Compound, Space group, Method, Result
cubic Cu6SnWSe8, F-43m, r2SCAN, rms vibrational amplitude of copper along a single axis at T = 298 K 0.125 Å; rms vibrational amplitude of tin along a single axis at T = 298 K 0.098 Å; rms vibrational amplitude of tungsten along a single axis at T = 298 K 0.089 Å; rms vibrational amplitude of selenium along a single axis at T = 298 K 0.104 Å
Ba(AsF6)F, P-1, r2SCAN, rms vibrational amplitude of barium along a single axis at T = 298 K 0.115 Å; rms vibrational amplitude of arsenic along a single axis at T = 298 K 0.109 Å; rms vibrational amplitude of fluorine along a single axis at T = 298 K 0.150 Å
half-Heusler TaRhSn, -, r2SCAN, rms vibrational amplitude of tantalum along a single axis at T = 298 K 0.058 Å; rms vibrational amplitude of rhodium along a single axis at T = 298 K 0.060 Å; rms vibrational amplitude of tin along a single axis at T = 298 K 0.064 Å
orthorhombic Li2NiO2, Immm, r2SCAN+U, rms vibrational amplitude of lithium along a single axis at T = 298 K 0.100 Å; rms vibrational amplitude of nickel along a single axis at T = 298 K 0.066 Å; rms vibrational amplitude of oxygen along a single axis at T = 298 K 0.076 Å
tetragonal MgSn3Te4, P4/mmm, r2SCAN+rVV10, rms vibrational amplitude of magnesium along a single axis at T = 298 K 0.174 Å; rms vibrational amplitude of tin along a single axis at T = 298 K 0.122 Å; rms vibrational amplitude of tellurium along a single axis at T = 298 K 0.107 Å
Rh2(SeO3)3, P63/m, r2SCAN, rms vibrational amplitude of rhodium along a single axis at T = 298 K 0.082 Å; rms vibrational amplitude of selenium along a single axis at T = 298 K 0.086 Å; rms vibrational amplitude of oxygen along a single axis at T = 298 K 0.107 Å
BiInO3, R-3, r2SCAN, rms vibrational amplitude of bismuth along a single axis at T = 298 K 0.089 Å; rms vibrational amplitude of indium along a single axis at T = 298 K 0.075 Å; rms vibrational amplitude of oxygen along a single axis at T = 298 K 0.094 Å
cubic Ge3N4, I-43d, r2SCAN, rms vibrational amplitude of germanium along a single axis at T = 298 K 0.054 Å; rms vibrational amplitude of nitrogen along a single axis at T = 298 K 0.067 Å
monoclinic Mg5NiO6, C2/m, r2SCAN+U, rms vibrational amplitude of magnesium along a single axis at T = 298 K 0.063 Å; rms vibrational amplitude of nickel along a single axis at T = 298 K 0.058 Å; rms vibrational amplitude of oxygen along a single axis at T = 298 K 0.063 Å
orthorhombic ZnVO3, Cmcm, r2SCAN+U, rms vibrational amplitude of zinc along a single axis at T = 298 K 0.085 Å; rms vibrational amplitude of vanadium along a single axis at T = 298 K 0.076 Å; rms vibrational amplitude of oxygen along a single axis at T = 298 K 0.109 Å
tetragonal Mo5Ge3, I4/mcm, r2SCAN, rms vibrational amplitude of molybdenum along a single axis at T = 298 K 0.062 Å; rms vibrational amplitude of germanium along a single axis at T = 298 K 0.065 Å
Cs2NaYCl6, Fm-3m, r2SCAN+rVV10, rms vibrational amplitude of cesium along a single axis at T = 298 K 0.171 Å; rms vibrational amplitude of sodium along a single axis at T = 298 K 0.128 Å; rms vibrational amplitude of yttrium along a single axis at T = 298 K 0.108 Å; rms vibrational amplitude of chlorine along a single axis at T = 298 K 0.185 Å
double perovskite Ba2LuSbO6, -, r2SCAN, rms vibrational amplitude of barium along a single axis at T = 298 K 0.079 Å; rms vibrational amplitude of lutetium along a single axis at T = 298 K 0.056 Å; rms vibrational amplitude of antimony along a single axis at T = 298 K 0.049 Å; rms vibrational amplitude of oxygen along a single axis at T = 298 K 0.092 Å
CuMnCrS4, Imma, r2SCAN, rms vibrational amplitude of copper along a single axis at T = 298 K 0.093 Å; rms vibrational amplitude of manganese along a single axis at T = 298 K 0.075 Å; rms vibrational amplitude of chromium along a single axis at T = 298 K 0.074 Å; rms vibrational amplitude of sulfur along a single axis at T = 298 K 0.079 Å
tetragonal BeGeSb2, I-42d, r2SCAN+rVV10, rms vibrational amplitude of beryllium along a single axis at T = 298 K 0.103 Å; rms vibrational amplitude of germanium along a single axis at T = 298 K 0.093 Å; rms vibrational amplitude of antimony along a single axis at T = 298 K 0.091 Å
cubic NiCu7, Fm-3m, r2SCAN, rms vibrational amplitude of nickel along a single axis at T = 298 K 0.074 Å; rms vibrational amplitude of copper along a single axis at T = 298 K 0.076 Å
Aurivillius-phase PbBi2Nb2O9, Cmc2_1, r2SCAN, rms vibrational amplitude of lead along a single axis at T = 298 K 0.100 Å; rms vibrational amplitude of bismuth along a single axis at T = 298 K 0.098 Å; rms vibrational amplitude of niobium along a single axis at T = 298 K 0.069 Å; rms vibrational amplitude of oxygen along a single axis at T = 298 K 0.099 Å
triclinic Bi2ZnF12, P-1, r2SCAN+rVV10, rms vibrational amplitude of bismuth along a single axis at T = 298 K 0.103 Å; rms vibrational amplitude of zinc along a single axis at T = 298 K 0.111 Å; rms vibrational amplitude of fluorine along a single axis at T = 298 K 0.137 Å